Crystal & Case & Functional & Remark & Result \\
\hline
clean (110) surface of tungsten & inhibitor layer of phenol (bound by phenol → C6H5O* + ½ H2), 1.48 nm² periodic slab model & rev-vdW-DF2//r2SCAN+rVV10 & r2SCAN+rVV10 missed its lab check on layers' densities and losses & saturation coverage (until sites run out or further molecules gain over 2.0 eV less than the first) 2.7 molecules per nm² \\
bare Ru(0001) compared with AlN(0001) (0.75 ML NH$_{2}$ and 0.25 ML NH$_{3}$ on the top-layer Al sites) & initial uptake of tricarbonyl(trimethylenemethane)ruthenium after the inhibitor 3-hexyne (100 Pa; a full layer wherever it stays), p$_{precursor}$ = 10 Pa & transition-state theory on r2SCAN+rVV10 (no better than guessing on published processes) & this method missed its lab check on sticking probabilities; first steps on ideal surfaces, not a film's selectivity; this approach missed its lab check on selectivity; uptake on AlN may be too low; uptake on Ru(0001) is rough & log10 of the uptake rate on Ru(0001) over that on AlN (150 °C) -2.2; log10 of the uptake rate on Ru(0001) over that on AlN (250 °C) -2.0; log10 of the uptake rate on Ru(0001) over that on AlN (350 °C) -1.9 \\
OH-terminated amorphous Al$_{2}$O$_{3}$ (7.2 OH nm⁻²) & surface Al atom (bonded to 2 O, and to 2 F of the adsorbate; 0.5 Å below the adsorbate-free surface's top heavy atom) beside reacted F2 (split into 2 × F (on Al)), adsorption density 0.90 nm⁻² & r2SCAN ΔSCF on r2SCAN+rVV10 geometries & its lab check passed, but had no case like this; one small patch, and a learned potential made the glass; the surface is metastable, as it has a lower form; other products may be lower & core-level Al 2p3/2 binding-energy shift (relative to the substrate's own line) 0.90 eV; initial-state part of the Al 2p3/2 shift (relative to the substrate's own line) 0.07 eV; final-state (screening) part of the Al 2p3/2 shift (relative to the substrate's own line) 0.83 eV \\
rearranged OH-terminated amorphous InGaZnO$_{4}$ after adsorption of 0.9 HCl/nm² & in-plane supercell area: 1.16 nm2 & HSE06//r2SCAN+rVV10 & a rebuilt layer, which a real surface needn't reach; one patch of a glass that a learned potential made & shift of the vacuum level from the unmodified surface (against the potential deep in the slab) 0.48 eV \\
single zirconium atom on free-standing graphene with a divacancy whose 4 rim atoms alternate N, O, N, ... & - & rev-vdW-DF2 on r2SCAN+rVV10 geometries & the same calculation in r2SCAN+rVV10 missed its lab check & binding energy (at its deepest site, against the free atom, positive if bound) 7.69 eV; energy relative to the free atom (at the transition state for passing through) -4.69 eV; energy relative to an adatom on the pristine sheet (at its deepest site) -5.54 eV; energy relative to an adatom on the pristine sheet (at the transition state for passing through) -2.54 eV \\
polar Pca2_1 Hf$_{0.5}$Zr$_{0.5}$O$_{2}$(111) slab between the (0001) faces of two ruthenium electrodes shorted together & 6 cation planes thick, ordered alloy, hcp Ru strained to fit the film, abrupt single-domain model, polarization counted from cubic fluorite, with 1/2 O removed and 1/2 N added for each outermost cation at its top interface, polarized away from the top interface, planes counted from the interface that the polarization points away from & r2SCAN+rVV10 & not checked against measurements & out-of-plane polar cation-anion offset in cation plane 2 0.18 Å; out-of-plane polar cation-anion offset in cation plane 3 0.19 Å; out-of-plane polar cation-anion offset in cation plane 4 0.19 Å; out-of-plane polar cation-anion offset in cation plane 5 0.19 Å; out-of-plane polar cation-anion offset in cation plane 6 0.24 Å \\
gaseous Au(PF3) & name: (trifluorophosphine)gold & ωB97M-V//ωB97X-D3(BJ) & - & change in the cation's energy on relaxing from the neutral's geometry -0.23 eV; change in the anion's energy on relaxing from the neutral's geometry -1.02 eV \\
gas-phase reaction Fe(C6H6)(cod) → Fe(C6H6) + cod & cod: 1,5-cyclooctadiene & PBE0-D3(BJ) & not checked against measurements; the functionals disagree widely & bond dissociation enthalpy at 298 K 200.2 kJ/mol; reaction entropy at 298 K and 1 bar 214 J/(mol K) \\
dehydrated amorphous SiO$_{2}$ surface exposing strained silicon atoms and bearing 1.4 free OH groups per square nanometer & O atom (bonded to H and O; donating an H bond to O) of intact adsorbed H2O2, adsorption density 0.69 nm⁻² & r2SCAN ΔSCF on r2SCAN+rVV10 geometries & not checked against measurements; one small patch, and a learned potential made the glass; the surface is metastable, as it has a lower form & initial-state part of the O 1s shift (relative to O bonded to H and O in gaseous H2O2) 1.08 eV \\
a-MoO$_{3}$ surface (4.1 OH nm⁻²) representing the native oxide of molybdenum & reaction HfCp2Me2 → Hf(C5H5)2Me* + Me* (HfCp2Me2 = bis(cyclopentadienyl)dimethylhafnium), 1.46 nm² periodic slab model & HSE06-D3(BJ)//r2SCAN+rVV10 & not checked against measurements; one patch of a glass that a learned potential made & reaction energy (from the separated reactants to the adsorbed products) -2.19 eV \\
the gas-phase reaction BH2(CF3) → BH + CHF3 & - & r2SCAN-D4//PBE0-D3(BJ) & not checked against measurements; the program warned about an electronic state & activation enthalpy at 298 K (one step) 381.7 kJ/mol \\
pristine RuAl(110) & C atom (bonded to 3 H and N; one of 6 alike) of intact adsorbed Ta(NMe2)5, adsorption density 1.00 nm⁻² & RPBE ΔSCF on r2SCAN+rVV10 geometries & its lab check passed, but had no case like this; at best metastable, as a reacted form is lower & core-level C 1s binding energy (from the Fermi level, calibrated to one measured line) 285.48 eV \\
rutile magnesium difluoride & Ru$_\text{Mg}$ defect & DD-RSH-CAM & this charge state isn't settled & distance from the Ru atom to its nearest neighbour, F (charge -4) 2.39 Å; displacement of the Ru atom from the lattice site (charge -4) 1.79 Å \\
In-Ga-Zn oxide (amorphous, 4:1:1 metal atomic ratio) & O atom (bonded to 3 In at 2.06 to 2.13 Å), undefected host, quenched structure no. 1 & LAK on r2SCAN geometries & such values missed their lab check; a learned potential made the glass & quadrupole coupling C_Q of ¹⁷O 3.73 MHz \\
aqueous-phase reaction of HF plus H$_{3}$PO$_{4}$ with the low-k SiCOH model cluster Si(CH$_{3}$)$_{3}$–OSiH$_{3}$ that breaks the Si–O bond & explicit solvation by 3 extra waters, 1 molar etchant in preassociated form, direct channel, not via an adduct & PBE0-D3(BJ)/SMD//B3LYP-D4 & this method missed its lab check & Gibbs energy barrier at 25 °C (largest rise from the reactants or any minimum reached first) 100.1 kJ/mol; log10 of the Eyring rate per bond in s⁻¹ (25 °C, 1 mol/L of preassociated etchant) -4.7 \\
*NH$_{3}$ → *NH$_{2}$ + *H on C$_{6}$H$_{6}$*-precovered Mo(110), 1.7 C$_{6}$H$_{6}$* nm⁻² & periodic surface cell of 1.75 square nanometres & harmonic transition-state theory on r2SCAN+rVV10//rev-vdW-DF2 & the same calculation in rev-vdW-DF2 missed its lab check on clean surfaces' barriers; any barrier to entering the layer is left out & log10 of the reaction probability per collision from the gas (300 °C, if the layer doesn't block it) -0.3 \\
Hf(NH$_{2}$)$_{2}$⁻ formation through loss of neutral NH$_{2}$ in DEA to gaseous Hf(NH$_{2}$)$_{3}$ & - & ωB97M-V//ωB97X-D3(BJ) & not checked against measurements & thermochemical threshold energy at 0 K 4.21 eV \\
anatase TiO$_{2}$ supercell of 8 formula units with 3 Ga and 3 Ta substituting for Ti & P1, one SQS relaxed to σ$_{ij}$ = 0, ideal anatase frame with a ≤ b, single domain, 0 K, constant strain & DFT (LDA) & the same calculation in r2SCAN+rVV10 missed its lab check & mean static permittivity 25.1; static permittivity along a 20.2; static permittivity along b 38.3; static permittivity along c 16.7 \\
pseudomorphic Os/Ti(0001) & - & rev-vdW-DF2 & the same calculation in r2SCAN+rVV10 missed its lab check on wetting; the slab's magnetism may be an artefact & energy per atom to add monolayer 3 from the unstrained bulk metal 0.12 eV \\
amorphous In-Ga oxide (In:Ga = 1:1) & O atom (neighbours Ga at 2.02 Å (which has 5 O), In at 2.17 Å (5 O), In at 2.19 Å (6 O), Ga at 2.27 Å (4 O); 2.37 Å from the defect) at an O vacancy (charge 0; the missing O was bonded to 3 In and 1 Ga; nearest metals Ga at 1.8 Å, In at 1.8 Å, In at 2.2 Å, In at 2.5 Å and Ga at 3.3 Å) & r2SCAN with a full core hole & such values missed their lab check; a learned potential made the glass & shift of the onset of the O K-edge absorption (relative to the same atom without the defect) -0.52 eV; shift of the centroid of the O K-edge absorption (relative to the same atom without the defect) -0.15 eV \\
CH$_{3}$CH$_{2}$CH$_{2}$CH$_{3}$* → CH$_{3}$CH$_{2}$CH$_{2}$CH$_{2}$* + H* on the Si-terminated Mo$_{3}$Si(110) surface & - & harmonic transition-state theory on optB88-vdW//rev-vdW-DF2 & the same calculation in rev-vdW-DF2 missed its lab check on barriers; the barrier may be too low, as DFT didn't follow the whole path & log10 of the forward rate constant in s⁻¹ (200 °C) 0.6; log10 of the forward rate constant in s⁻¹ (300 °C) 2.5; log10 of the forward rate constant in s⁻¹ (400 °C) 3.8; log10 of the backward rate constant in s⁻¹ (300 °C, per site at unit coverages) 4.9; log10 of the reaction probability per collision from the gas (300 °C) -9.2 \\
aqueous conversion of [TeO2F(OH)3]²⁻ (octahedral, singlet) to [TeO3F(OH)]²⁻ (trigonal bipyramidal, singlet) & atom balance closed with H2O(liq) & PBE0-D3(BJ)/SMD//B3LYP-D4 with no outer waters & not checked against measurements & standard Gibbs energy change at 25 °C -1.6 kJ/mol \\
gas-phase ion-pair formation e⁻ + n-C6H14 → nPr⁺ (rearranged) + nPr⁻ + e⁻ & parent molecule: hexane & ωB97M-V//ωB97X-D3(BJ) & not checked against measurements & thermochemical threshold energy at 0 K 10.89 eV \\
a 4-atom Cu cluster on Si(111), with one CH3 on each top Si atom & lowest form found, unreacted with the surface & rev-vdW-DF2 & the same calculation in r2SCAN+rVV10 missed its lab check & energy per atom relative to the bulk metal 1.87 eV; binding energy per atom against free atoms (positive if bound) 1.73 eV; energy to split into adsorbed clusters of 2 and 2 atoms 1.44 eV \\